Computed values

Crystal; Space group; Case; Theory; Remark; Result
baddeleyite-type hafnium oxide; -; O_i–W_Hf complex, +1 charge state, S = 1/2, symmetry close to C1; DFT-HSE06; this charge is never the stable one; "net spin on all the Hf atoms -0.04 electrons; net spin on all the O atoms 1.04 electrons; net spin on all the W atoms 0.00 electrons"
one argon atom introduced into the amorphous Ti37Al27C36 structure; -; in one cell, at the most stable site, with nearby atoms Al 2.72, Ti 2.78, Ti 2.90, C 2.94, Al 3.07, C 3.08, C 3.08, Ti 3.22, Ti 3.55 Å away; DFT-r2SCAN; "a most stable site has a host atom moved to another place, and a lower one may have been missed; a learned potential made the glass"; "vibrational frequency of Ar in the fixed host (lowest of three modes) 110 cm⁻¹; vibrational frequency of Ar in the fixed host (middle of three modes) 221 cm⁻¹; vibrational frequency of Ar in the fixed host (highest of three modes) 239 cm⁻¹"
amorphous oxide with a metal composition of In:Ga:Zn = 1:1:2; -; "O vacancy (charge +1; the missing O was bonded to 2 Ga and 1 Zn; nearest metals Ga at 1.9 Å, Zn at 2.3 Å, Ga at 2.4 Å, Zn at 3.1 Å and Ga at 3.5 Å)"; LAK on r²SCAN geometries; "not checked against measurements; a learned potential made the glass; this form is never the stable one in HSE06"; "standard deviation of the whole ESR pattern from In, Ga and H hyperfine splittings 81.0 mT; standard deviation of the whole ESR pattern from In, Ga and H hyperfine splittings (without the nucleus that adds most) 6.4 mT; participation ratio of the spin (as a share of a cell of about 160 atoms) 0.045"
surface reaction Si3H8* → SiH3SiHSiH3* + H* on the (110) face of CsCl-type RuSi with mixed Ru–Si termination and 6.2 preadsorbed CO per nm²; -; slab area 0.97 × 10⁻¹⁴ cm² per cell; optB88-vdW//rev-vdW-DF2; "the same calculation in rev-vdW-DF2 missed its lab check on clean surfaces' barriers; the barrier may be too high, as the path starts above the reactants' lowest state"; "energy of the transition state relative to the gas-phase reactant -0.26 eV; energy of the transition state less that on the clean surface, both relative to the gas 2.61 eV"
bixbyite-structure Y2O3(111) carrying 3.1 bridging F per square nanometre after fluorination; -; recoil ejection of O from the surface, O sitting 1.78 Å below the top atom, 4-fold coordinated to substrate Y, kicked straight out along the normal, lateral cell area 1.94 nm², 0 K; PBEsol on r²SCAN geometries; not checked against measurements; frozen-atom removal energy (to take neutral O far away with every atom frozen) 10.08 eV
epi-Si0.5Ge0.5 on (001) Si with no strain relaxation; -; "Si atom (bonded to 2 Si at 2.37 Å and 1 Ge at 2.56 Å; 2.0 Å from the defect's centre; 0.8 Å into the Si from the interface) at a Si vacancy (charge 0; 0.7 Å into the Si0.5Ge0.5 from the interface) in a stack"; PBEsol ΔSCF on HSE06 geometries; "atoms' shifts narrowly missed their lab check; one small model of the interface; the frozen core made Si's shifts 12% too large in test molecules; includes this model's interface dipole"; "core-level Si 2p binding-energy shift (relative to the mean line inside the Si0.5Ge0.5 without the defect) 0.04 eV; initial-state part of the Si 2p shift (relative to the mean line inside the Si0.5Ge0.5 without the defect) 0.41 eV; final-state (screening) part of the Si 2p shift (relative to the mean line inside the Si0.5Ge0.5 without the defect) -0.37 eV"
an intermediate of the gas-phase ligand exchange MoH(O)2Br + BH3 → MoH2(O)2 + BH2Br; -; singlet, whose only reacting bonds are the old Mo-Br and the new Mo-H, off the path; ωB97M-V//ωB97X-D3(BJ); not checked against measurements; enthalpy at 298 K relative to the separated reactants -163.2 kJ/mol
indium phosphide; F-43m, no. 216; (100) cleavage, cleaved between atomic layers 1.48 Å apart, one surface P-terminated and the other In-terminated; PBEsol on rescaled r²SCAN geometries; "not checked against measurements; may be of another magnetic state; the clean faces are a reconstruction, which may need heat to form; may depend on the slab's thickness"; relaxed work of separation (both faces together, in the 1×1 cell) 2.68 J/m²
monolayer GaSe on a polar monolayer of CuBiP2Se6; -; √3×√3 on 1×1 cells, rotated by 30°, the polar layer strained to fit, the polar layer's dipole towards GaSe, which lies on its side with the Cu; HSE06 on r²SCAN+rVV10 geometries; not checked against measurements; computed band gap 2.19 eV
P21/c monoclinic phase of ZrO2 with La dopants at 6.25% of cation sites and charge-neutralizing O vacancies at 1.56% of sites; -; epitaxially strained to the (001) plane of the polar phase at -3% biaxial strain, in its own lowest-energy orientation, single Zr30La2O63 SQS; HSE06 on r²SCAN+rVV10 geometries; not checked against measurements; energy relative to the polar Pca21 film -19.0 meV per formula unit
reactant complex of the gas-phase ligand exchange Mo((CH3)3CN)2Cl2 + SiH3N(CH3)2 → Mo((CH3)3CN)2(N(CH3)2)Cl + SiH3Cl; -; in the singlet electronic state; ωB97X-D3(BJ); -; "entropy at 298 K and 1 bar relative to the separated reactants -212.7 J/(mol K); total Hirshfeld charge on the first reactant's atoms -0.06 e"
the aqueous cleavage of the Si-Si bond of SiF-Si at a corner of a ten-atom cage cut from silicon and capped with H, as on a (111) face (a cluster model of silicon) by F⁻ with NH4⁺; -; 3 further explicit waters, etchant at 1 mol/L, its parts already together, associative path; PBE0-D3(BJ)/SMD//B3LYP-D4; "this method missed its lab check; B3LYP-D4 and ωB97M-V disagree, so the saddle may be misplaced"; "Gibbs energy barrier at 25 °C (largest rise from the reactants or any minimum reached first) 94.1 kJ/mol; log10 of the Eyring rate per bond in s⁻¹ (25 °C, 1 mol/L of preassociated etchant) -3.7"
reaction Ni(CO)4* → Ni(CO)3* + CO* on Ni-terminated δ-Ni2Si(100) (axes b < a < c) precovered with 22.9 Ni per nm²; -; slab area 1.05 × 10⁻¹⁴ cm² per cell; harmonic transition-state theory on r²SCAN+rVV10//rev-vdW-DF2; "the same calculation in rev-vdW-DF2 missed its lab check on clean surfaces' barriers; may include the slab's own magnetism; it may split as it lands; may be too fast, as any rise to the separated fragments isn't counted"; "log10 of the forward rate constant in s⁻¹ (200 °C) 12.6; log10 of the forward rate constant in s⁻¹ (300 °C) 12.6; log10 of the forward rate constant in s⁻¹ (400 °C) 12.6"
amorphous Ga-Zn-O with Ga:Zn = 1:2; -; "O atom (neighbours Ga at 1.83 Å (which has 4 O), Ga at 1.84 Å (4 O), Zn at 2.13 Å (4 O); 3.5 Å from the defect) at an O vacancy (charge +2; the missing O was bonded to 1 Ga and 2 Zn; nearest metals Ga at 1.9 Å, Zn at 2.6 Å, Zn at 3.0 Å, Ga at 3.0 Å and Zn at 3.6 Å)"; r²SCAN with a full core hole; "such values missed their lab check; a learned potential made the glass"; "shift of the onset of the O K-edge absorption (relative to the same atom without the defect) -0.57 eV; shift of the centroid of the O K-edge absorption (relative to the same atom without the defect) -0.02 eV"
clean GaN(10-10); -; ordered monolayer of the carboxylic acid C9H18O2 (R-COOH → RCOO* + H*, R = octyl, H* on a surface anion); rev-vdW-DF2; "not checked against measurements; a small difference, which magnifies errors"; "reaction energy per added molecule (on going from 2.43 to 3.04 per nm², negative if favourable) -4.1 eV; reaction energy per added molecule (on going from 3.04 to 4.06 per nm², negative if favourable) -2.6 eV"
the reaction RhCl(CO)2* + B* → Rh(CO)2* + BCl* on Rh(111); -; -; harmonic transition-state theory on r²SCAN+rVV10//rev-vdW-DF2; "the same calculation in rev-vdW-DF2 missed its lab check on barriers; a ligand is bound by another atom than usual; the slab's lower magnetic state isn't used"; log10 of the backward rate constant in s⁻¹ (300 °C, per site at unit coverages) 4.8
an extra Rh atom in amorphous Zn2SiO4; -; charge +2, Fermi level at mid-gap, mean over cells' lowest sites; PBEsol on r²SCAN geometries; "not checked against measurements; a learned potential made the glass"; "solution energy (against bulk Rh) 2.20 eV; solution energy (against a free Rh atom) -4.48 eV"
interstitial B at the Σ11 (113)[1-10] STGB in CaF2-type CoSi2; -; 1 solute atom per 0.94 nm²; DFT-PBEsol; "not checked against measurements; it's nearly two separate defects in one place; on the faces it's nearly two separate defects; the fracture surfaces are metastable; may depend strongly on the coverage; a host atom has crossed to the other face"; Rice-Wang change in the work of separation per solute atom (negative if embrittling) (solute left where the cleavage finds it) 0.41 eV
OH-covered (0001) face of α-Al2O3 bearing 15.3 bridging OH groups per square nanometre; -; ordered monolayer of the aminosilane C15H33NSi (O-H* + R-SiMe2(NMe2) → O-SiMe2R* + HNMe2, R = undec-10-enyl); optB88-vdW on rev-vdW-DF2 geometries; this kind of calculation missed its lab check; packing density with the lowest energy per molecule (out of 2.04, 2.56 and 3.41) 2.04 molecules/nm²
3C-SiC; F-43m; B on C's site next to O on C's site, 3C polytype, charge +1, Cs symmetry; HSE06 at r²SCAN's lattice; -; "mean distance from B to 3 Si neighbours (for the defect's B) 1.893 Å; mean distance from O to 3 Si neighbours (for the defect's O) 1.921 Å"
N_O defect near the interface between amorphous Al2O3 and the amorphous InGaZnO4 beneath it; -; d = 1.8 Å from interface 2 into a-InGaZnO4, first shell 2 In / 2 Zn; DFT-HSE06; one site in one model; "net spin moment (charge state +5) 0.00 μB; length of the N atom's shortest bond, to O (charge state +5) 1.218 Å; intrinsic atomic orbital (IAO) charge of the N atom (charge state +5) 0.21 e"
β-gallium oxide; -; N_O–Li_Ga complex, charge +2, at a 3-fold site of O and a 4-fold site of Ga, C1 symmetry, local vibrational mode: the highest of 3; PBEsol at r²SCAN's lattice; its lab check passed, but had no case like this; harmonic wavenumber (80-site cell, one k-point) 1104 cm-1
ligand substitution [Cr(H2PO4)(H2O)5]²⁺ + H2PO4⁻ ⇄ [Cr(H2PO4)2(H2O)4]⁺ + H2O in aqueous medium; -; ligand, in any protonation state: phosphate; r²SCAN-D4/SMD//B3LYP-D4 with 12 explicit outer waters; "the same calculation in ωB97M-V/SMD missed its lab check; the method's mean absolute error on like measurements is 2.9 log units"; log10 of the binding constant at 25 °C 1.5
boundary diffusion of the substitutional-Ta/Ni-site-vacancy pair along the Σ3 (111) symmetric tilt boundary with [1-10] tilt axis in CsCl-type NiAl; -; -; RPBE; "not checked against measurements; the defect's lowest form includes an antisite, and might come apart; a lower path may exist"; "migration barrier (along [1-10]) 2.64 eV; migration barrier (along [11-2]) 2.64 eV; migration barrier in the easiest direction minus the bulk's 0.27 eV; migration barrier in the easiest direction minus the bulk's, plus the segregation energy -1.06 eV"